r2SCAN+rVV10 predicts that a freestanding ZrO2 membrane with (001) faces and 6 cation layers, derived from the polar oIII polymorph (Pca2_1) (polar axis c, with 2 NH3 taken up on each face per 27 Å² cell, faces named by its polarization as cut) (remark: not checked against measurements; the film left that phase as it relaxed, and what it became depends on the search; sensitive to the arrangement of H; the k-mesh can miss a band edge) has an ionization energy at the positive polar face of 3.82 eV and an ionization energy (IE) at the face with negative polarization charge of 5.02 eV.
one-shot HSE06 on r2SCAN+rVV10 orbitals and geometries predicts that a free-standing (112) film of 8 cation layers cut from tetragonal (P42/nmc) HfO2 (indexed on a 3.6 × 3.6 × 5.2 Å cell, with 2 H2O taken up on each face per 36 Å² cell) (remark: not checked against measurements; it may have no barrier to the lower form; sensitive to the arrangement of H; only metastable; the k-mesh can miss a band edge) has a mean ionization potential (IP) of the top and bottom surfaces of 6.54 eV, a χ (mean of both faces) of 0.77 eV and a computed band gap (counting any surface states) of 5.77 eV.
HSE06 on r2SCAN+rVV10 geometries predicts that a suspended 5-cation-layer-thick TiO2 membrane cut parallel to the (101) plane of anatase (I41/amd) (bare) (remark: this method missed its lab check; the k-mesh can miss a band edge) has an E_vac − E_VBM(bulk) averaged over both surfaces of 8.47 eV.
r2SCAN+rVV10 gives a free-standing Hf0.5Zr0.5O2 slab (parent phase: monoclinic P21/c, orientation: (-111), cation layers: 5) (Hf and Zr in alternate planes, with 2 H2O taken up on each face per 44 Å² cell) (remark: the same calculation in HSE06 missed its lab check; sensitive to the arrangement of H; the k-mesh can miss a band edge) a bulk-referenced ionization potential on the side with the higher vacuum level of 6.60 eV and an ionisation energy from the bulk band edge (face with the lower vacuum level) of 6.55 eV.
r2SCAN+rVV10 predicts that a free-standing (110) film of 16 cation layers cut from zinc blende (F-43m) GaN (indexed on a 4.5 × 4.5 × 4.5 Å cell, bare) (remark: not checked against measurements; the k-mesh can miss a band edge) has a mean ionization potential (IP) of the top and bottom surfaces of 5.98 eV, a χ (mean of both faces) of 4.06 eV and a computed band gap (counting any surface states) of 1.92 eV.
one-shot HSE06 on r2SCAN+rVV10 orbitals and geometries gives the 6-cation-layer α-Ga2O3(0001) slab (corundum, R-3c) in vacuum (indexed on a 5.0 × 5.0 × 13.4 Å cell, with 1 HF taken up on each face per 22 Å² cell) (remark: this method missed its lab check; sensitive to the arrangement of H; the k-mesh can miss a band edge) an E_vac − E_VBM(bulk) averaged over both surfaces of 10.55 eV.
r2SCAN+rVV10 predicts that the 6-cation-layer α-Al2O3(11-20) slab (corundum, R-3c) in vacuum (indexed on a 4.8 × 4.8 × 13.0 Å cell, with 2 HF taken up on each face per 36 Å² cell) (remark: the same calculation in HSE06 missed its lab check; sensitive to the arrangement of H; the k-mesh can miss a band edge) has an E_vac − E_VBM(bulk) averaged over both surfaces of 8.07 eV.
r2SCAN+rVV10 predicts that the 6-cation-layer free-standing (100) slab of NaCl-type MgO (Fm-3m) (bare) (remark: the same calculation in HSE06 missed its lab check; the k-mesh can miss a band edge) has an E_vac − E_VBM(bulk) averaged over both surfaces of 5.46 eV.